DFT results

## Bi2SeS2 (space group R-3m)
r2SCAN+D4 results
crystal density: 6.80 g/cm3
E_compound − E_competing phases: 42 meV atom⁻¹

## Sr2Cu2CoO2Se2 (space group I4/mmm)
DFT (r2SCAN) results
CBM effective mass: 0.98 m_e

## LiPt2Cu (space group P-6m2)
DFT (r2SCAN) results
V/N: 13.7 Å³ per atom

## AgSr2BiS4 (space group Cmmm)
DFT (r2SCAN) results
net magnetization: 0.00 μ_B/atom

## RbSc(SO4)2 (space group C2/m)
r2SCAN+rVV10 results
static relative permittivity: 6.7

## MgTiB4 (space group P6/mmm)
DFT (r2SCAN) results
E_f: -0.64 eV atom⁻¹

## K4BeP2 (space group R-3m)
hybrid DFT (HSE06) results
calculated minimum direct energy gap: 1.85 eV
crystal density: 1.67 g/cm3
E_compound − E_competing phases: -64 meV atom⁻¹

## BaAlGe (space group P-6m2)
r2SCAN, from the optical spectrum results
Drude plasma energy ħω_p: 3.41 eV

## ZrNbAs (space group I4/mmm)
anisotropic Eliashberg theory in PBEsol results
superconducting transition temperature from anisotropic Eliashberg theory: 3.2 K

## ThZn2 (space group P6/mmm)
DFT (r2SCAN) results
flat-surface solar absorptance: 35 %
localized surface plasmon resonance quality factor −ε1/ε2 at 555 nm: 0.75
optical reflectivity at a wavelength of 555 nm: 71 %
daylight transmittance at a film thickness of 10 nm: 18 %
reflectance difference between polarizations at 555 nm: 8 points
ratio of the two largest principal plasma energies (smaller/larger): 0.83

## perovskite-type RbNbO3 (space group Amm2)
a calculation of effective masses (r2SCAN on HSE06's structure, without spin-orbit coupling) results
smallest principal effective mass of holes: 1.53 m_e
hole effective mass in the heaviest direction: 2.63 m_e
separation ΔE between the top valence band and the next lower band at the hole band edge: 0.06 eV
closest approach in energy of the next band to the lowest conduction band in the vicinity of the CBM: 0.42 eV
minimum energy spacing between the highest and second-highest valence bands near the band edge: 0.06 eV

## Zr2CuSb3 (space group P-4m2), compare: mixture
BEEF-vdW against the same mixture results
reaction energy for formation from competing phases with the BEEF-vdW functional: 43 meV atom⁻¹

## BaCu2Se2 (space group Pnma)
DFT (r2SCAN) results
E_f: -1.05 eV atom⁻¹

## Zr2NiPt5 (space group P4/mmm)
DFT (r2SCAN) results
crystal density: 16.02 g/cm3
E_compound − E_competing phases: 10 meV atom⁻¹
cohesive energy: 6.56 eV atom⁻¹
N(EF): 0.11 per eV per atom

## Pr2MgAu5Zn2 (space group R-3m)
a learned potential, quasi-harmonic to first order, on a structure that the potential relaxed and DFT didn't results
thermal expansion coefficient along the c axis at 300 K from a machine-learned potential: 15.2 ×10⁻⁶ K⁻¹

## ScSeBr (space group Pmmn)
HSE06+D3 results
calculated band-gap energy: 2.25 eV

## HfZr5 (space group P-62m)
PBEsol, quasi-harmonic to first order results
mean linear thermal expansivity at 300 K calculated with the PBEsol functional: 6.0 ×10⁻⁶ K⁻¹
linear thermal expansivity α averaged from 300 K to 1000 K using the PBEsol functional: 6.3 ×10⁻⁶ K⁻¹
Grüneisen γ (PBEsol, 300 K): 0.98
(∂P/∂T)_V at 300 K from PBEsol: 1.82 MPa/K

## Rb2KLuF6 (space group P2_1/c)
r2SCAN+rVV10 results
lowest zone-center optical phonon frequency: 38 cm⁻¹
wavenumber of the highest vibrational mode at the Brillouin zone center with TO–LO splitting: 490 cm⁻¹

## La3Tl4Ge (space group I4/mcm)
DFT (r2SCAN) results
crystal density: 9.29 g/cm3
E_compound − E_competing phases: 5 meV atom⁻¹
cohesive energy: 3.62 eV atom⁻¹
N(EF): 0.47 per eV per atom

## Li2PbMnF6 (space group R3)
r2SCAN+U results
crystal density: 5.48 g/cm3
E_compound − E_competing phases: 43 meV atom⁻¹

## Na5Br4Cl (space group R-3m)
DD-RSH-CAM with spin-orbit coupling results
calculated band-gap energy: 7.32 eV

## delafossite silver ferrite (space group R-3m)
r2SCAN+rVV10 results
largest local moment: 3.87 μ_B
magnetization: 0.00 T
E(lowest non-FM order) − E(FM): -42 meV per magnetic atom

## NaAcO2 (space group R-3m)
DFT (r2SCAN) results
calculated band-gap energy: 3.56 eV

## SrPd2Ga (space group P6_3/mmc)
DFT (r2SCAN) results
E_f: -0.74 eV atom⁻¹